Simulation summary

VNbO4 [Pmma]
functional: PET-OMat-S (machine-learned potential)
bulk modulus: 94 GPa

Ta<sub>3</sub>Pt<sub>4</sub> [I4/mmm, tetragonal]
functional: DFT (PBEsol)
bulk modulus: 264 GPa

Co<sub>2</sub>Ni<sub>8</sub>Zn [C2/m, monoclinic]
functional: r2SCAN meta-GGA
bulk modulus: 208 GPa

Zr<sub>2</sub>PtGa<sub>2</sub> [P4/mbm, tetragonal]
functional: MACE-MPA-0 (machine-learned potential)
bulk modulus: 132 GPa

CsScMnBr<sub>6</sub> [P312, trigonal]
functional: DFT (PBEsol)
bulk modulus: 15 GPa

Au<sub>4</sub>Cu<sub>4</sub>In [I4/m, tetragonal]
functional: PET-OMat-S (machine-learned potential)
remark: doubtful: it relaxed to a cell whose proportions differ from the given one's by over 8%
bulk modulus: 115 GPa

Hg<sub>2</sub>InSe [C2/m, monoclinic]
functional: DFT (PBEsol)
bulk modulus: 13 GPa

Pd<sub>5</sub>Ag<sub>4</sub> [I4/mmm, tetragonal]
functional: EAM (force field)
bulk modulus: 146 GPa